| Formula | Space group | System | expt. | Theory | Remark | Result |
|---|---|---|---|---|---|---|
| SrRh2B2 | Fddd | interstitial Se | - | DFT (r2SCAN) | - | Se–host binding energy for a single guest atom -2.29 eV; V(host + one Se atom) − V(host) 17.7 Å^3; ΔM_tot of the cell on adding one Se atom 0.00 Bohr magnetons |
| monoclinic lithium nickel tin oxide (Li₂Ni₃SnO₈) | C2/m | - | - | r2SCAN+U | - | magnetization M 0.14 μB per atom |
| tetragonal gallium aluminum phosphide (Ga₃AlP₄) | I4̄2m | substitutional Cu on the Al site (Cu_Al) | - | the study of a defect (r2SCAN, against HSE06's band edges, with one trapped carrier's self-interaction removed) | - | mid-gap defect formation energy in the most favourable chemical-potential limit 1.00 eV; ΔH_f of the defect at E_F = E_VBM + E_g/2 on its energetically preferred site, in its most favorable growth limit 1.00 eV |
| monoclinic Zr-Mn compound Zr₆Mn₇ (001) surface | C2/m | - | - | RPBE | - | ΔE_O (RPBE) -2.84 eV |
| monoclinic HgAg₂GeTe₂Se₂ | C2 | - | - | r2SCAN+rVV10 | - | cell volume per atom 28.3 A^3/atom |
| rutile stannic oxide | - | - | band gap 3.5 eV (n-type electrode) | r2SCANh | - | theoretical band gap 2.79 eV |
| orthorhombic yttrium indium oxide (Y₅In₂O) | Pnma | - | - | DFT (r2SCAN) | - | cell volume per atom 25.5 A^3/atom |
| In2Mo3O12 | Pbcn | interstitial Fe | - | DFT (r2SCAN) | - | Fe–host binding energy for a single guest atom -1.96 eV; V(host + one Fe atom) − V(host) -30.7 Å^3; ΔM_tot of the cell on adding one Fe atom 4 Bohr magnetons |
| NiO | Fm-3m | (100) surface, slab: large | - | the study of adsorption in HSE06+D4 (starting from r2SCAN's structures) | - | energy of adsorption of OH from the D4-corrected HSE06 hybrid functional 1.83 eV |
| RbInMo2O8 | P-3m1 | - | - | DFT (r2SCAN) | - | bulk modulus B 32 GPa |
| SnWO4 | Pnna | - | SnWO4 (phase not stated): formation enthalpy -1163 kJ/mol (298 K) | r2SCAN+rVV10 | - | heat of formation -2.07 eV per atom |
| monoclinic bismuth scandium selenide (BiScSe₃) | P2₁/m | neutral Bi monovacancy (V_Bi) | - | DFT (r2SCAN) | - | change in net spin moment caused by a single vacancy 0.00 Bohr magnetons |
| tetragonal Mg-Zr-Sn compound Mg₂ZrSn (111) surface | P4/mmm | - | - | DFT (r2SCAN) | - | r2SCAN molecular adsorption energy of H₂ -0.66 eV |
| orthorhombic gadolinium telluride (Gd₂Te₅) | Cmcm | - | - | r2SCAN+rVV10 | - | E_exf per unit area 23.0 meV Å⁻²; exfoliation energy E_exf (dispersion term omitted) 5.09 meV Å⁻² |
| orthorhombic CrOF | Pmmn | - | - | r2SCAN+rVV10 | - | E_exf per unit area 26.2 meV Å⁻²; exfoliation energy E_exf (dispersion term omitted) 8.4 meV Å⁻² |
| MgCuGa | Amm2 | - | - | RPBE | −1.94 eV on another face | ΔE_S (RPBE) -1.584 eV |
| monoclinic U(C₂O₄)₂·2H₂O | C2/c | - | - | r2SCAN+rVV10 | the magnetic order is undecided | magnetization M 0.11 μB per atom |
| MgCdSn2P4 | I-4 | (100) surface | - | the study of adsorption in HSE06+D4 (starting from r2SCAN's structures) | - | adsorption energy of oxygen from HSE06 with the D4 dispersion correction -0.24 eV; adsorption energy of sulfur from HSE06 with the D4 dispersion correction -1.19 eV; HSE06+D4 adsorption energy difference (O minus S) 0.953 eV |
| monoclinic Ga₃AsTeSe₂ | Cm | - | - | r2SCAN+rVV10 | - | heat of formation -0.52 eV per atom |
| hexagonal V₅P₃N | P6₃/mcm | compare: mixture | - | DFT (PBEsol) | - | V_0 (PBEsol) 11.15 A^3/atom; E_f (PBEsol) -0.990 eV per atom; maximum atomic moment m_max at the PBEsol level 0.00 Bohr magnetons |
| B2 RhHf (211) surface | - | - | - | DFT (r2SCAN) | - | surface energy σ 1.76 J/m2 |
| NiZnAl4 | I41/amd | - | - | DFT (r2SCAN) | - | current spin polarization (I_maj − I_min)/(I_maj + I_min) 0.00 %; minimum plasma frequency over all directions 6.62 eV; maximum directional plasma frequency ω_p,max 7.03 eV; ρλ figure of merit 11.0 10⁻¹⁶ Ω m²; ρ × λ (best axis) 10.6 10⁻¹⁶ Ω m²; resistivity × electron MFP, worst axis 11.3 10⁻¹⁶ Ω m² |
| ScZr4N | C2/c | - | - | DFT (r2SCAN) | - | bulk modulus B 104 GPa |
| Ca2AgInTe4 | I-42m | (110) surface | - | r2SCAN+rVV10 | perhaps lowered by a distortion | surface energy σ 0.44 J/m2 |